Simulation summary

DD-r²SCAN gives C_i-B_Si in 4H-SiC (charge-state-specific ground-state geometry) (remark: not checked against measurements) an algebraically smallest eigenvalue of Pij, the elastic dipole tensor, in the 0 charge state (positive if the crystal expands) of -6.0 eV, a P2 (q = 0), elastic dipole tensor eigenvalue with P1 ≤ P2 ≤ P3 (positive for expansion) of -4.1 eV and a maximum eigenvalue of the elastic dipole tensor Pij for q = 0 (positive = expansive) of 22.9 eV.
r2SCAN meta-GGA gives S_O-In_Hf in m-HfO2 (charge-state-specific ground-state geometry) (remark: not checked against measurements) a P_min (q = -1, EF at VBM), lowest principal value of the elastic dipole tensor Pij (P > 0 for expansion) of 2.9 eV, an intermediate principal component of the defect elastic dipole in charge state -1, Fermi energy at the valence-band maximum, positive for a defect that expands the host of 18.8 eV and a maximum eigenvalue of the elastic dipole tensor Pij for q = -1 and EF = E_VBM (positive = expansive) of 23.4 eV.
DD-r²SCAN gives Zn_Al-C_N in Al1 N1 (charge-state-specific ground-state geometry) (remark: the spin is unsure; not checked against measurements) an algebraically smallest eigenvalue of Pij, the elastic dipole tensor, in the 0 charge state (positive if the crystal expands) of 4.4 eV, a P2 (q = 0), elastic dipole tensor eigenvalue with P1 ≤ P2 ≤ P3 (positive for expansion) of 11.8 eV and a maximum eigenvalue of the elastic dipole tensor Pij for q = 0 (positive = expansive) of 14.2 eV.
HSE06 hybrid DFT predicts that Mg on Hf's site next to W on Hf's site in HfZrO4 in Pc (an ordered alloy, in its lowest form at each charge) (remark: the supercell may bias an open shell's anisotropy; not checked against measurements) has a P_min (q = -2, EF at VBM), lowest principal value of the elastic dipole tensor Pij (P > 0 for expansion) of -4.8 eV, an intermediate principal component of the defect elastic dipole in charge state -2, Fermi energy at the valence-band maximum, positive for a defect that expands the host of 0.9 eV and a maximum eigenvalue of the elastic dipole tensor Pij for q = -2 and EF = E_VBM (positive = expansive) of 2.6 eV.
HSE06 hybrid DFT gives Cu_i-C_O in corundum (Al2O3) (charge-state-specific ground-state geometry) (remark: the spin is unsure; the supercell may bias an open shell's anisotropy; not checked against measurements) a P_min (q = +1, EF at VBM), lowest principal value of the elastic dipole tensor Pij (P > 0 for expansion) of 14.0 eV, an intermediate principal component of the defect elastic dipole in charge state +1, Fermi energy at the valence-band maximum, positive for a defect that expands the host of 16.1 eV and a maximum eigenvalue of the elastic dipole tensor Pij for q = +1 and EF = E_VBM (positive = expansive) of 40.6 eV.
HSE06 hybrid DFT predicts that V_Ga-Fe_Ga in Ga1 N1 (charge-state-specific ground-state geometry) (remark: the spin is unsure; not checked against measurements) has a P_min (q = -1, EF at VBM), lowest principal value of the elastic dipole tensor Pij (P > 0 for expansion) of 3.0 eV, an intermediate principal component of the defect elastic dipole in charge state -1, Fermi energy at the valence-band maximum, positive for a defect that expands the host of 3.6 eV and a maximum eigenvalue of the elastic dipole tensor Pij for q = -1 and EF = E_VBM (positive = expansive) of 6.6 eV.
HSE06 hybrid DFT predicts that Sn_Zn-F_O in O1 Zn1 (charge-state-specific ground-state geometry) (remark: not checked against measurements) has a P_min (q = +1, EF at VBM), lowest principal value of the elastic dipole tensor Pij (P > 0 for expansion) of 8.8 eV, an intermediate principal component of the defect elastic dipole in charge state +1, Fermi energy at the valence-band maximum, positive for a defect that expands the host of 10.6 eV and a maximum eigenvalue of the elastic dipole tensor Pij for q = +1 and EF = E_VBM (positive = expansive) of 14.3 eV.
HSE06 hybrid DFT predicts that V_P-Sn_In in In1 P1 (charge-state-specific ground-state geometry) has an algebraically smallest eigenvalue of Pij, the elastic dipole tensor, in the 0 charge state (positive if the crystal expands) of -13.2 eV, a P2 (q = 0), elastic dipole tensor eigenvalue with P1 ≤ P2 ≤ P3 (positive for expansion) of -5.8 eV and a maximum eigenvalue of the elastic dipole tensor Pij for q = 0 (positive = expansive) of 1.7 eV.
DD-r²SCAN predicts that N_O-Mg_Sc in C-type Sc2O3 (charge-state-specific ground-state geometry) (remark: the supercell may bias an open shell's anisotropy; not checked against measurements) has a P_min (q = +1, EF at VBM), lowest principal value of the elastic dipole tensor Pij (P > 0 for expansion) of -5.7 eV, an intermediate principal component of the defect elastic dipole in charge state +1, Fermi energy at the valence-band maximum, positive for a defect that expands the host of 3.6 eV and a maximum eigenvalue of the elastic dipole tensor Pij for q = +1 and EF = E_VBM (positive = expansive) of 5.8 eV.
r2SCAN meta-GGA gives Fe_Ga-Ca_Ga in beta-Ga2O3 in C2/m, no. 12 (charge-state-specific ground-state geometry) (remark: the supercell may bias an open shell's anisotropy; not checked against measurements) a P_min (q = +1, EF at VBM), lowest principal value of the elastic dipole tensor Pij (P > 0 for expansion) of 6.9 eV, an intermediate principal component of the defect elastic dipole in charge state +1, Fermi energy at the valence-band maximum, positive for a defect that expands the host of 8.1 eV and a maximum eigenvalue of the elastic dipole tensor Pij for q = +1 and EF = E_VBM (positive = expansive) of 12.5 eV.
r2SCAN meta-GGA gives Cu on Ga's site next to N on As's site in zinc-blende GaAs in F-43m (in its lowest form at each charge) (remark: the spin is unsure) an algebraically smallest eigenvalue of Pij, the elastic dipole tensor, in the 0 charge state (positive if the crystal expands) of -18.2 eV, a P2 (q = 0), elastic dipole tensor eigenvalue with P1 ≤ P2 ≤ P3 (positive for expansion) of -18.2 eV and a maximum eigenvalue of the elastic dipole tensor Pij for q = 0 (positive = expansive) of -9.8 eV.
HSE06 hybrid DFT predicts that V_C-S_C in C in Fd-3m, no. 227 (charge-state-specific ground-state geometry) has a P_min (q = -2, EF at VBM), lowest principal value of the elastic dipole tensor Pij (P > 0 for expansion) of -4.0 eV, an intermediate principal component of the defect elastic dipole in charge state -2, Fermi energy at the valence-band maximum, positive for a defect that expands the host of 21.2 eV and a maximum eigenvalue of the elastic dipole tensor Pij for q = -2 and EF = E_VBM (positive = expansive) of 21.2 eV.
r2SCAN meta-GGA predicts that S_Si-As_Si in Si (charge-state-specific ground-state geometry) has a P_min (q = +1, EF at VBM), lowest principal value of the elastic dipole tensor Pij (P > 0 for expansion) of -3.4 eV, an intermediate principal component of the defect elastic dipole in charge state +1, Fermi energy at the valence-band maximum, positive for a defect that expands the host of -3.4 eV and a maximum eigenvalue of the elastic dipole tensor Pij for q = +1 and EF = E_VBM (positive = expansive) of 13.4 eV.
r2SCAN meta-GGA predicts that Hf_La-Hf_La in hexagonal La2O3 in P-3m1, no. 164 (charge-state-specific ground-state geometry) (remark: not checked against measurements) has an algebraically smallest eigenvalue of Pij, the elastic dipole tensor, in the 0 charge state (positive if the crystal expands) of -16.2 eV, a P2 (q = 0), elastic dipole tensor eigenvalue with P1 ≤ P2 ≤ P3 (positive for expansion) of -5.6 eV and a maximum eigenvalue of the elastic dipole tensor Pij for q = 0 (positive = expansive) of -0.5 eV.
HSE06 hybrid DFT predicts that V_Be-Li_Be in α-BeO (ground-state configuration along the migration path) (remark: the pair may not be bound; a rival form or path lies close; not checked against measurements) has a P_min (q = -3, EF at VBM), lowest principal value of the elastic dipole tensor Pij (P > 0 for expansion) of 3.7 eV, an intermediate principal component of the defect elastic dipole in charge state -3, Fermi energy at the valence-band maximum, positive for a defect that expands the host of 23.6 eV and a maximum eigenvalue of the elastic dipole tensor Pij for q = -3 and EF = E_VBM (positive = expansive) of 24.5 eV.
r2SCAN meta-GGA gives Ga_Ge-Ga_Ge in tetragonal GeO2 (charge-state-specific ground-state geometry) (remark: the pair may not be bound; not checked against measurements) a P_min (q = -2, EF at VBM), lowest principal value of the elastic dipole tensor Pij (P > 0 for expansion) of 9.8 eV, an intermediate principal component of the defect elastic dipole in charge state -2, Fermi energy at the valence-band maximum, positive for a defect that expands the host of 10.4 eV and a maximum eigenvalue of the elastic dipole tensor Pij for q = -2 and EF = E_VBM (positive = expansive) of 12.5 eV.